## CaFeO2Cl(100) surface in C2/m, film 9.4 angstroms in thickness
HSE03 results
remark: not the ground state
largest on-site spin moment: 4.043 Bohr magnetons